Al2ScSi (I-4m2), (100) slab, 5.8 Å thick film; r2SCAN+D3(BJ); work function: 3.81 eV
SiN2 (Pa-3), (001) surface, 11.1 Å film; WC; electron affinity: 2.57 eV
IrRuLa4 (Cmmm), (100) slab, 4.7 Å thick film; DFT (PBEsol) (remark: doubtful); density of states within about 0.2 eV of the Fermi level: 1.140 states/eV per atom
Zn6CuPtBa2 (R-3m); r2SCAN meta-GGA; lattice constant a: 6.617 Å; lattice constant c: 17.25 Å
Ba2Ag (I4/mmm), (100) surface, 12.2 Å film; HSEsol+SOC; density of states within about 0.2 eV of the Fermi level: 0.798 states/eV per atom
PtNiO3 (R-3); r2SCAN meta-GGA (remark: not the ground state); energy of formation: -0.84 eV per atom
TaVFe4 (F-43m), neutral Ta vacancy, 24-atom cell; DFT (PBEsol) (remark: doubtful); density of states within about 0.4 eV of the Fermi level: 1.240 states/eV per atom; spin polarisation near the Fermi level: -1.63 %; net spin moment of the cell: 15.16 μB; largest spin moment on one atom: 1.374 μB
BaMg2PtAg (Fmm2); HSEsol; computed band gap: 0.00 eV
V3NbTe8 (R-3m), atomically thin sheet, 2-layer-thick film; r2SCAN+rVV10 (remark: doubtful: the cells may differ in a second way, such as a distortion that only some of them made, so their differences needn't come from the stated change); work function: 5.05 eV
InPt3Rh, (001) thin film, t_film ≈ 8 Å, surface ∥ parent {110}_tet, Al replacing the outermost In; HISS+SOC; computed band gap: 0.00 eV
Bi2SnO5 (Cmc21); DFT (PBEsol); median energy of the optical transitions: 6.078 eV
La2CoAlO6 (R-3), Zn substituting for Co, 1 in 4; r2SCAN meta-GGA; net spin moment of the cell: 13 μB; largest spin moment on one atom: 3.125 μB
scheelite-type BiLiF4, (101) slab, 14.3 Å thick film; r2SCAN meta-GGA; ionization potential: 7.06 eV
Cd4ZnS4Se (P1); SevenNet-0+D3(BJ) (machine-learned potential); energy of formation: -0.69 eV per atom
MnBaAs2O8 (C2/m), neutral vacancy on the oxygen sublattice (site 1 of 3), periodic cell with 36 atoms; PBEsol+DMFT (remark: not the ground state); largest lasting moment of a d shell in the paramagnet: 3.620 μB; largest instantaneous moment of a d shell: 3.753 μB
BiAu2In (Pm), neutral vacancy on the bismuth sublattice, 24-atom supercell, referenced to the pure elements; r2SCAN meta-GGA; defect formation energy: 0.75 eV